Computed values

Cd8S3Se5 in P3m1, #156, point defect Sb_Se (site 2 of 5), 1 in 15 / vdW-DF-cx (remark: doubtful: the moment doesn't fit the electron count, so bands are partly filled on this k-mesh) / net spin magnetic moment per cell 0.556 μB / maximum spin magnetic moment on a single atom 0.118 μB
MgNi2Si2 in I4/mmm, (100) surface, 11.4 Å film / r2SCAN+rVV10 / mean density of states in a window of roughly ±0.2 eV centred on E_F 0.434 states/eV per atom
Nb3SeS in Cmcm, #63 / r2SCAN+D3(BJ) / average volume per atom 18.5 Å³ per atom
Cs3F2Cl in P-3m1, #164 / GGA-PBEsol (remark: without LO-TO splitting) / highest-frequency Γ mode without LO–TO splitting 202 1/cm
(100)-oriented NaLaTiO4 surface in P4/nmm, #129, 9.4 Å film / GGA-PBEsol / calculated min. direct gap 2.624 eV
InGa6AlSb8 in P1, #1, neutral point defect V_Ga (site 1 of 6), 32-atom cell, from the pure elements / HSE06 hybrid DFT (remark: doubtful: it includes the strain energy of another functional's geometry) / formation energy 2.81 eV
Ti2Pt3S5Se5 in P1 / r2SCAN+D3(BJ) / lattice parameter along the a axis 3.564 angstrom / length of lattice vector b 8.371 angstrom / lattice constant c 10.94 angstrom
Ir4Bi3AsS4 in R3, #146 / PET-OMAD-S (machine-learned potential) / G_VRH 85.04 GPa / Young's modulus (Voigt–Reuss–Hill average) 214.2 GPa / highest Γ-point phonon frequency of the simulation cell 357.5 1/cm / IrBiS–IrAsS mixing energy (P213 endmembers as reference) 38.70 meV/atom / ν_VRH 0.259 / aggregate compressional wave velocity V_P 4.674 km/s
GaAl4Sb5 in I-4m2, (100) surface, 6.5 Å film / HSE03 / calculated E_g 0.43 eV [experiment: Al0.8Ga0.2Sb (alloy, F-43m): band gap 1.49 eV (300 K, cast ingot, p-type 8.6e17 to 2.8e18 cm-3, optical)]
PdTe2 in P-3m1, Hf substituting for Pd, 1 in 9 / r2SCAN meta-GGA / mean density of states in a window of roughly ±0.4 eV centred on E_F 0.434 states/eV per atom
Ru5Ni in R32, #155 / HSE06 hybrid DFT / calculated E_g 0.00 eV
HfIrSn, (110) slab, about 9 Å thick, with Ru for the outermost Ir / GGA-PBEsol / mean nearest-neighbour distance 2.634 angstrom / thickness excluding van der Waals radii 6.709 angstrom / nearest-neighbor distance between a substituted site and the rest of the film 2.586 angstrom
MgCd3Zn2O6 in Pm, #6, point defect Fe_Zn (site 1 of 2), 1 in 4 / r2SCAN meta-GGA (remark: doubtful: the moment doesn't fit the electron count, so bands are partly filled on this k-mesh) / net spin magnetic moment per cell 4.875 μB / maximum spin magnetic moment on a single atom 3.774 μB
Cd6SnSi5P9As3 in P1, far pair / HSE06 hybrid DFT / lattice parameter along the a axis 10.60 angstrom / length of lattice vector b 10.62 angstrom / lattice constant c 11.61 angstrom / closest separation of the Sn atom pair 6.740 angstrom
AlGaSiO5 in Cmc2_1, #36 / GGA-PBEsol / E_f -2.56 eV atom⁻¹
(110)-oriented Ti2Ag5 surface in I4/mmm, #139, 4.1 Å film / GGA-PBEsol / work function Φ 4.25 eV
TaW2 in I4/mmm, #139, neutral point defect N_i, 27-atom cell / r2SCAN meta-GGA / mean density of states in a window of roughly ±0.4 eV centred on E_F 0.340 states/eV per atom
Fe4CoNi3B4 in Amm2, #38 / GGA-PBEsol / magnetic moment 0.67 μB per atom
(010)-oriented NiSn2 surface in Pnma, #62, 6.0 Å film / r2SCAN+rVV10 / work function Φ 4.32 eV
Rb2TcCl6 in Fm-3m / r2SCAN meta-GGA / mean density of states in a window of roughly ±0.4 eV centred on E_F 0.869 states/eV per atom
MnNi3Ga, (110) slab, about 8 Å thick (on the ordered crystal's own axes), with Au for the outermost Ni / HISS (remark: doubtful) / work function Φ 4.47 eV
(100)-oriented RbLiCl2 surface in P4/nmm, #129, 9.4 Å film / r2SCAN meta-GGA / surface energy per unit area 0.22 J/m²
(11-20)-oriented PdAuCuSn2 surface in P3m1, #156, 4.4 Å film / GGA-PBEsol (remark: doubtful) / mean density of states in a window of roughly ±0.2 eV centred on E_F 0.466 states/eV per atom
(110)-oriented Y2IrNi surface in Fm-3m, #225, 9.5 Å film / r2SCAN meta-GGA / work function Φ 3.36 eV
(010)-oriented Cu2HfS3 surface in P2_1/m, #11, 9.1 Å film / r2SCAN meta-GGA / calculated E_g 0.49 eV
Ru2Si in C2/m, #12, neutral point defect V_Ru (12-fold site), 36-atom cell / HSEsol / mean density of states in a window of roughly ±0.4 eV centred on E_F 0.420 states/eV per atom
antifluorite Li2S in Fm-3m, (110) surface, 8.0 Å film / HSE06@PBE / calculated min. direct gap 4.503 eV
(100)-oriented TaMnPt2 surface in I4/mmm, #139, 7.7 Å film / HSE06 hybrid DFT / mean density of states in a window of roughly ±0.2 eV centred on E_F 0.433 states/eV per atom / spin polarization near the Fermi level 4.95 % / maximum spin magnetic moment on a single atom 4.599 μB
Pb2SnSeTe2 in P1, #1, neutral point defect V_Se (next to 3 Pb and 3 Sn), 24-atom cell / GGA-PBEsol / avg. 1NN radial relaxation around the defect (+ outward, − inward) -0.055 angstrom / maximum displacement of a host atom from its unrelaxed position 0.271 angstrom
In2Ga2N3As in P3m1, Sn substituting for As, 1 in 4 / r2SCAN meta-GGA (remark: doubtful) / mean density of states in a window of roughly ±0.4 eV centred on E_F 0.108 states/eV per atom
Mg3Y3PtSi2 in P31m, #157, point defect As_Si, 1 in 12 / r2SCAN+D3(BJ)-ATM+SOC / substitution energy -1.46 eV
Zr4Pt2Pd2AlGa3 in Imm2, #44 / SG4 (remark: doubtful: it includes the strain energy of another functional's geometry) / E_f -0.87 eV atom⁻¹